Computed values

pristine Ir(111), C atom (bonded to 3 H and C) of intact adsorbed (1,3-cyclohexadiene)(methylcyclopentadienyl)iridium, adsorption density 0.98 nm⁻² by r2SCAN+rVV10 (remark: partly dissociated, with a bond stretched by over 18%) → d_min(C–H) 1.09 Å, largest bonded C–H distance 1.10 Å, carbon–carbon bond length 1.49 Å, Δz above the uppermost heavy atom of the adsorbate-free surface 3.0 Å
NH₂- and NH-covered beta-phase Si₃N₄(0001) (6.0 and 6.0 per nm², respectively), C atom (bonded to 3 H and N; one of 6 alike) of intact adsorbed Al(NMe2)3, adsorption density 0.67 nm⁻² by r2SCAN+rVV10 → d_min(C–H) 1.09 Å, largest bonded C–H distance 1.10 Å, bond length d(C-N) 1.45 Å, Δz above the uppermost heavy atom of the adsorbate-free surface 3.0 Å
Si(100)-(2×1), with one OH and one H on each dimer, and every OH on the same side of the row, C atom (in C2H6N; bonded to 3 H and N; one of 2 alike) of reacted Sn(NMe2)4 (split into C6H19N3Sn (with H from the slab, on Si) and C2H6N (on Si)), coverage 0.85 per nm² by r2SCAN+rVV10 (remark: other products may be lower) → d_min(C–H) 1.09 Å, largest bonded C–H distance 1.10 Å, bond length d(C-N) 1.46 Å, Δz above the uppermost heavy atom of the adsorbate-free surface 0.7 Å
pristine Ru(0001), C atom (in C8H20N2Si; bonded to 3 H and C; C-C 1.52 Å; one of 3 alike) of reacted SiH2(NHtBu)2 (split into C8H21N2Si (on Ru) and H (on Ru)), adsorption density 0.63 nm⁻² by r2SCAN+rVV10 (remark: other products may be lower) → d_min(C–H) 1.09 Å, largest bonded C–H distance 1.10 Å, Δz above the uppermost heavy atom of the adsorbate-free surface 3.3 Å
gaseous bis(1-dimethylamino-2-methyl-2-propoxo)germanium (Ge(dmamp)2), C atom (bonded to 3 H and N; the lower in binding energy of 2 such; one of 2 alike), free molecule by r2SCAN+rVV10 → d_min(C–H) 1.09 Å, largest bonded C–H distance 1.10 Å, bond length d(C-N) 1.46 Å
pristine TiN(100), C atom (bonded to 3 H and N; one of 6 alike) of intact adsorbed ZrCp(NMe2)3, adsorption density 0.86 nm⁻² by r2SCAN+rVV10 → d_min(C–H) 1.09 Å, largest bonded C–H distance 1.11 Å, bond length d(C-N) 1.46 Å, Δz above the uppermost heavy atom of the adsorbate-free surface 2.7 Å
bare Co(0001), C atom (bonded to 3 H and N; one of 2 alike) of intact adsorbed SiMe3(NMe2), coverage 1.19 per nm² by r2SCAN+rVV10 → d_min(C–H) 1.09 Å, largest bonded C–H distance 1.10 Å, bond length d(C-N) 1.48 Å, Δz above the uppermost heavy atom of the adsorbate-free surface 2.9 Å
clean amorphous InGaZnO₄ surface, C atom (in C2H6N; bonded to 3 H and N; one of 2 alike) of the adsorbed product of the step Ta(NMe2)5 → Ta(NMe2)4* + NMe2*, adsorption density 0.86 nm⁻² by r2SCAN+rVV10 (remark: one small patch, and a learned potential made the glass; the product may have lower forms) → d_min(C–H) 1.09 Å, largest bonded C–H distance 1.10 Å, bond length d(C-N) 1.47 Å, Δz above the uppermost heavy atom of the adsorbate-free surface 1.5 Å